First-principles data

Task: estimate the DFT-LDA result for a sheet of GeBi2Te4.
Answer: calculated band gap 0.39 eV

Q: What does SCAN give for Pb2Rh3S2 (space group #166)?
A: The calculated band gap is 0.00 eV.

Q: What does DFT (PBEsol) give for ordered Hf0.5Ti0.5N (space group #59) (under biaxial strain of -3% in the (001) plane, other dimensions fixed)?
A: The calculated band gap is 0.00 eV.

Task: estimate the HSE06@PBE result for rhenium nitride tetrachloride (space group #79).
Answer: calculated band gap 2.06 eV

Task: estimate the HSE06@PBE result for NaInTe2 (space group I4/mcm) (at 0.5 GPa).
Answer: calculated band gap 1.28 eV

Task: estimate the PBE0+D3(BJ)-ATM result for NaLuSSe (space group #109) (uniaxial ε_[110] = +1.5%, ε⊥ = 0).
Answer: calculated band gap 3.60 eV

Task: estimate the B3LYP result for hexagonal boron nitride (+2.4% uniaxial deformation along [11-20]).
Answer: calculated band gap 5.10 eV
In the lab, unstrained BN (hexagonal, P63/mmc) shows a band gap of 6.4 eV (approximate).

Q: What does HSE06@PBE give for In2PbO4 (space group #40) (sheared by +1.5% between the [001] and [010] axes)?
A: The calculated band gap is 3.60 eV.